{"compound": "MgScCo₃Ni", "space_group": "#160", "method": "PBEsol", "mixing energy relative to MgScNi₄ and MgScCo₄ in the F-43m structure [meV per atom]": 4.653, "Hill-averaged Poisson ratio": 0.292, "longitudinal sound velocity vl (polycrystalline) [km s⁻¹]": 6.064, "vt (polycrystal) [km s⁻¹]": 3.287, "Debye temperature from elastic constants [K]": 466.2}